Computed values

## CoSi₂(111) (bare, Si-Co-Si termination), MoCl5 adsorbed on a full inhibitor layer of aniline (bound by aniline → C6H6N* + H*; 3.6 per nm²), surface cell area 1.10 nm²
optB88-vdW//r²SCAN+rVV10 results
remark: not checked against measurements; the adsorbed precursor is ionized, so this holds only at about one per cell
energy of molecular adsorption, with negative values meaning bound: -1.24 eV

## amorphous HfO₂ with 6.7 OH per 100 Å² of surface, (cyclopentadienyl)tris(dimethylamido)zirconium adsorbed on a full inhibitor layer of (dimethylamino)trimethylsilane (bound by SiMe3(NMe2) + H* → SiC3H9* + C2H7N; 2.5 per nm²), surface cell area 1.19 nm²
ωB97M-V//r²SCAN+rVV10 results
remark: not checked against measurements; one patch of a glass that a learned potential made
energy of molecular adsorption, with negative values meaning bound: -0.92 eV

## β-Si3N4(0001) with 6.0 OH and 6.0 NH per nm², carrying the product of O-H* + Ru(PhEt)(Et-chd) → O-Ru(PhEt)(Et-chd·H)*, H2 adsorbed, surface cell area 1.50 nm²
ωB97M-V//r²SCAN+rVV10 results
remark: not checked against measurements; the slab has a lower form
energy of molecular adsorption, with negative values meaning bound: -0.09 eV

## clean Ru(0001), Si(NCO)4 adsorbed on a full inhibitor layer of (dimethylamino)trimethylsilane (bound by SiMe3(NMe2) → SiC5H14N* + ½ H2; 1.9 per nm²), less one molecule per cell,, surface cell area 1.57 nm²
r²SCAN+rVV10 results
remark: not checked against measurements
energy of molecular adsorption, with negative values meaning bound: -3.63 eV

## amorphous SiO₂ with 4.1 OH per 100 Å² of surface, trihydrido(trimethylamine)aluminium adsorbed on a full inhibitor layer of (dimethylamino)trimethylsilane (bound by SiMe3(NMe2) + H* → SiC3H9* + C2H7N; 2.8 per nm²), surface cell area 1.45 nm²
optB88-vdW//r²SCAN+rVV10 results
remark: not checked against measurements; one patch of a glass that a learned potential made; the slab has a lower form
energy of molecular adsorption, with negative values meaning bound: -0.60 eV

## amorphous MoO3 with 4.1 OH per nm² (a model of molybdenum's native oxide), carrying the product of O-H* + Ru(EtCp)2 → O-Ru(EtCp)* + EtCpH, H2 adsorbed, 1.46 nm² cell
rev-vdW-DF2//r²SCAN+rVV10 results
remark: not checked against measurements; one patch of a glass that a learned potential made; the reference surface relaxed to a lower form
energy of molecular adsorption, with negative values meaning bound: -0.10 eV

## bare TiN(100), bis(acetylacetonato)dicarbonylruthenium adsorbed on a full inhibitor layer of bis(dimethylamino)dimethylsilane (bound by SiMe2(NMe2)2 → SiC4H12N* + C2H6N*; 1.1 per nm²), 1.78 nm² cell
rev-vdW-DF2//r²SCAN+rVV10 results
remark: not checked against measurements
energy of molecular adsorption, with negative values meaning bound: -0.83 eV

## bare TaN(100), cubic phase, distorted, HfCl4 adsorbed on a full inhibitor layer of acetic acid (bound by AcOH → C2H3O2* + ½ H2; 5.2 per nm²), surface cell area 1.54 nm²
rev-vdW-DF2//r²SCAN+rVV10 results
remark: not checked against measurements; its electronic state is in doubt; the ideal slab's distortion is peculiar to this cell
energy of molecular adsorption, with negative values meaning bound: -0.30 eV

## pristine amorphous Al₂O₃, tetrakis(dimethylamido)hafnium adsorbed on a full inhibitor layer of aniline (bound by aniline → C6H6N* + H*; 2.7 per nm²), surface cell area 1.11 nm²
rev-vdW-DF2//r²SCAN+rVV10 results
remark: not checked against measurements; one patch of a glass that a learned potential made
energy of molecular adsorption, with negative values meaning bound: -1.04 eV

## Si₀.₅Ge₀.₅(100) surface with each dimer's Si bearing OH and its Ge bearing H, on alternate sides of the dimer row, HfCl4 adsorbed on a full inhibitor layer of (dimethylamino)trimethylsilane (bound by SiMe3(NMe2) + H* → SiC3H9* + C2H7N; 3.3 per nm²), surface cell area 1.22 nm²
r²SCAN+rVV10 results
remark: not checked against measurements; one random arrangement of the alloy
energy of molecular adsorption, with negative values meaning bound: -0.36 eV

## clean W(110), dichlorobis(cyclopentadienyl)hafnium adsorbed on a full inhibitor layer of aniline (bound by aniline → C6H6N* + ½ H2; 2.7 per nm²), surface cell area 1.48 nm²
r²SCAN+rVV10 results
remark: not checked against measurements
energy of molecular adsorption, with negative values meaning bound: -0.92 eV

## bare TiSi₂(001) in the C54 phase, H2 adsorbed on a full inhibitor layer of 3-hexyne (bound by hexyne → C6H9* + H*; 2.6 per nm²), surface cell area 1.57 nm²
rev-vdW-DF2//r²SCAN+rVV10 results
remark: r2SCAN+rVV10 missed its lab check on layers' densities and losses; the slab has a lower form
energy of molecular adsorption, with negative values meaning bound: -0.09 eV